Formula, Space group, System, Method, Result
ordered Mg0.5Zn0.5O, P3m1, under biaxial strain of +2% in the (10-10) plane, GGA-PBE, electron effective mass 0.24 electron masses
InAgO, Cmme, at 15 GPa, GGA-PBEsol, volume 15 Å³ per atom
BaFe2ZrO6, P4/mmm, -, PW91, magnetic moment 0.5 μB per atom
HfSnO4, Cmmm, +0.5% biaxial strain in the (001) plane, GGA-PBEsol, lattice constant a 6.819 Å; lattice constant b 6.869 Å; lattice constant c 3.189 Å; density 8.031 g/cm³; mean distance to the nearest neighbour 2.077 Å; shortest distance from Hf to its first shell of neighbours 2.079 Å